Simulation summary

Compound; Theory; Fully quasiharmonic direction-averaged coefficient of linear thermal expansion at room temperature (r²SCAN+U) [ppm/K]; Degree of cancellation of the positive thermal expansivity contribution by negative-γ phonon modes at room temperature (Hubbard-corrected r2SCAN) [%]; Lowest principal coefficient of thermal expansion at room temperature from r2SCAN+U [ppm/K]; Maximum directional thermal expansion coefficient at room temperature (r2SCAN+U) [ppm/K]
beta-CuB₄O₇; r²SCAN+U; 4.6; 0.00; 3.3; 6.5